formula & symmetry & system & theory & result \\
\hline
Hf$_{0.125}$Zr$_{0.875}$SiO$_{4}$ & I4$_{1}$/amd & random-alloy phase & hybrid DFT (HSE06) & calculated electronic band gap E$_{g}$ with SOC included 6.48 eV; calculated direct band gap 6.74 eV; calculated bowing constant of the band gap 0.59 eV \\
ZnIn2Se2Te2 & I-4 & random alloy & hybrid DFT (HSE06) & calculated electronic band gap E$_{g}$ with SOC included 1.47 eV; calculated bowing constant of the band gap 0.72 eV \\
LuV$_{0.75}$P$_{0.25}$O$_{4}$ & I4$_{1}$/amd & random-alloy phase & hybrid DFT (HSE06) & calculated electronic band gap E$_{g}$ with SOC included 4.61 eV; calculated bowing constant of the band gap 4.02 eV \\
orthorhombic PaSeBr & Pmmn & - & r2SCAN+rVV10 & calculated electronic band gap E$_{g}$ with SOC included 0.00 eV \\
Cu$_{2}$Zn$_{0.5}$Mg$_{0.5}$SiSe$_{4}$ & Pmn2$_{1}$ & random-alloy phase & hybrid DFT (HSE06) & calculated electronic band gap E$_{g}$ with SOC included 1.82 eV; calculated bowing constant of the band gap 0.20 eV \\
Sc$_{0.375}$Y$_{0.625}$VO$_{4}$ & I4$_{1}$/amd & random-alloy phase & hybrid DFT (HSE06) & calculated electronic band gap E$_{g}$ with SOC included 4.33 eV; calculated bowing constant of the band gap 0.14 eV \\
InAlP (In content 49.2%) & F$\bar{4}$3m & random-alloy phase & hybrid DFT (HSE06) & calculated electronic band gap E$_{g}$ with SOC included 2.28 eV; calculated direct band gap 2.64 eV; calculated bowing constant of the band gap 0.12 eV \\
AgAl$_{0.233}$Sc$_{0.767}$O$_{2}$ & R$\bar{3}$m & random-alloy phase & hybrid DFT (HSE06) & calculated electronic band gap E$_{g}$ with SOC included 3.33 eV \\